First-principles data

CO2 [Pa-3], at 2 GPa; HSE06+D3; computed smallest direct gap 8.791 eV
CaSbAsO6 [P-31m, No. 162], keeping the SrSbAsO6 lattice; AM05; computed band gap 2.8 eV
Ag2HfSO6 [Fm-3m, No. 225], under 2.5 GPa; HSE06; mean electron mass 0.34 electron masses
Cr3NbTi2N6 [P3m1, No. 156]; PET-OMat-S (machine-learned potential); bulk modulus 232 GPa
V2Al [I4/mmm, No. 139], keeping the Nb2Al lattice; r²SCAN; mean distance to the nearest neighbour 2.720 Å; mean distance from the V site to its 10 nearest neighbours 2.851 Å
BaLaTi2O6 [P4/mmm, No. 123]; BLYP; computed band gap 0.0 eV
CrB-type NbB [Cmcm], +2.25% biaxial strain in the (001) plane; LDA; reflectance at 589 nm 51.12 %; refractive index at 589 nm 3.236; extinction coefficient at 589 nm 2.922; refractive index at 193 nm 1.867; extinction coefficient at 193 nm 2.370
In2Al4P5Sb [P3m1, No. 156]; PET-MAD-S 1.6 (machine-learned potential); elastic constant C44 31.83 GPa; Poisson's ratio (Hill average) 0.277; Vickers hardness (empirical estimate) 5.462 GPa; longitudinal speed of sound in a polycrystal 5.707 km/s; transverse speed of sound in a polycrystal 3.168 km/s; elastic Debye temperature 366.4 K